DFT results

compound, case, method, remark, result
Si–O bond cleavage in Si(GeH3)3-OH (a cluster model of SiGe) by HF in aqueous solution, "1 M etchant, 3 more waters treated explicitly, associative channel", ωB97M-V/SMD//B3LYP-D4, this method missed its lab check, gas-phase electronic part of the Gibbs energy barrier at 25 °C 51.9 kJ/mol; continuum solvation part of the Gibbs energy barrier at 25 °C -46.4 kJ/mol; zero-point part of the Gibbs energy barrier at 25 °C 2.3 kJ/mol; thermal enthalpy part of the Gibbs energy barrier at 25 °C -2.2 kJ/mol; entropic (-TΔS) part of the Gibbs energy barrier at 25 °C 56.4 kJ/mol
a single Mn adatom at a B step (with a triangular microfacet) of Rh(111), -, r²SCAN+rVV10, this method missed its lab check on metal adatoms; the slab's magnetism may be an artefact, "adsorption energy at the step's foot, from the free atom (negative if bound) -4.440 eV"
amorphous oxide with a metal composition of In:Ga:Zn = 2:1:3, "Ga atom (bonded to 4 O; 1.38 Å from the defect) at an O vacancy (charge +2; the missing O was bonded to 2 Ga and 1 Zn; nearest metals Ga at 1.4 Å, Zn at 2.2 Å, Ga at 2.5 Å, Zn at 2.7 Å and Zn at 2.8 Å)", DFT (r2SCAN), "not checked against measurements; a learned potential made the glass; includes a lasting rearrangement of the glass; without the cell's charged background, about 0.2 eV higher per unit of positive charge; with the core hole its sign may differ", initial-state Ga 1s binding-energy shift (relative to its element's mean in the defect-free film) -0.03 eV; initial-state Ga 1s binding-energy shift (relative to the same atom without the defect) 0.28 eV
Ge dangling bond with three Ge back-bonds in the near-interface region of Ge(001) covered by GeO2, "1.5 Å into the Ge from interface 2, total charge -1, reaction: Ge-H → H in one of that atom's back bonds", HISS, one path at one site in one model; not checked against measurements, energy of the transition state relative to the neutral passivated site alone and an electron at the conduction edge of Ge 1.44 eV; energy of the final state relative to the neutral passivated site alone and an electron at the conduction edge of Ge 1.15 eV
Cl at the (21-31) TB in hcp Ru, "solute on the Ru site 0.3 Å away from the interface plane, boundary area of 0.93 nm² per solute atom", DFT (r2SCAN), this method missed its lab check, segregation energy from a substitutional site in bulk Ru (negative if bound) -2.02 eV
"Si3Ge:B (P-4m2, [B] = 3.8×10²⁰ cm⁻³, 1.04% of Si sites)", "ordered alloy, periodic charge-neutral dopants, site bordering 4 Si, lattice of the undoped alloy from r2SCAN, site point group -42m, no spin-orbit coupling", LAK on r²SCAN geometries, "the same calculation in HSE06 missed its lab check; another form is close in energy, and other methods may prefer it", optical effective mass along c (undoped host with as many holes in rigid bands) 0.338 m_e; optical effective mass perpendicular to c (undoped host with as many holes in rigid bands) 0.341 m_e
2H-aluminum nitride, "point defect Hg_Al, charge +1, spin 1, about Cs symmetry, nucleus: Al with 4 N at 1.88 to 1.90 Å, 1.9 Å from the atom with the most spin", hybrid DFT (HSE06), -, quadrupole coupling eQVzz/h of ²⁷Al 4.43 MHz; field-gradient asymmetry η 0.02; net spin on the atom (in its Voronoi cell) -0.001 electrons; net s spin on the atom (in its PAW sphere) -0.002 electrons; net p spin on the atom (in its PAW sphere) -0.003 electrons; net d spin on the atom (in its PAW sphere) 0.003 electrons
monoclinic gallia, "Al_Ga-Li_Ga complex, charge -1, spin 1/2, on the Ga site with 4 O at a mean 1.84 Å and the Ga site with 6 O at a mean 2.00 Å, about C1 symmetry, nucleus: Ga with 6 O at 1.93 to 2.09 Å, 2.01 Å from the atom with the most spin", hybrid DFT (HSE06), -, quadrupole coupling eQVzz/h of ⁶⁹Ga 13.2 MHz; field-gradient asymmetry η 0.24; net spin on the atom (in its Voronoi cell) -0.007 electrons; net s spin on the atom (in its PAW sphere) -0.004 electrons; net p spin on the atom (in its PAW sphere) -0.007 electrons
β-Si3N4(0001) with surface densities of 6.0 NH2/nm² and 6.0 NH/nm², "etch step (*N)2Si(OH)2 + H3PO4(g) → (*N)Si(OH)2(OPO(OH)2)···*NH (H3PO4 adding across the Si-N back bond; once the site has reacted with 1 H2O; the site also has a dative bond to *NH2), simulation cell with a 1.50 nm² cross-section parallel to the surface", HSE06-D3(BJ)//r²SCAN+rVV10, not checked against measurements; other bonds change too, "reaction energy (from the separated reactants to the product, at the best site found) -1.95 eV"
lone Sb atom on otherwise adsorbate-free θ-TaN(0001) with Ta as the outermost layer, unreacted adsorbed state, RPBE, the same calculation in r2SCAN+rVV10 missed its lab check, binding energy against the free atom (positive if bound) 4.39 eV
amorphous InGaZnO4, "Zn atom (neighbours O at 1.83, 1.86 and 1.97 Å; nearest metal Zn at 2.76 Å; 3.94 Å from the defect) at interstitial H (charge +1; as a hydroxyl; nearest metals Zn at 2.6 Å, In at 2.6 Å, Ga at 2.6 Å, In at 2.7 Å and Zn at 2.8 Å)", HSE06 ΔSCF on r²SCAN geometries, "not checked against measurements; a learned potential made the glass; includes a lasting rearrangement of the glass; without the cell's charged background, about 0.2 eV higher per unit of positive charge", core-level Zn 2p binding-energy shift (relative to its element's mean in the defect-free film) 0.70 eV
a-InZnO (In:Zn = 1:1), "O atom (bonded to 2 In and 2 Zn; 3.30 Å from the defect) at an O vacancy (charge +2; the missing O was bonded to 2 In and 2 Zn; nearest metals In at 2.4 Å, In at 2.7 Å, Zn at 2.7 Å, Zn at 2.7 Å and Zn at 2.7 Å)", LAK on r²SCAN geometries, such values missed their lab check; a learned potential made the glass, quadrupole coupling C_Q of ¹⁷O -1.60 MHz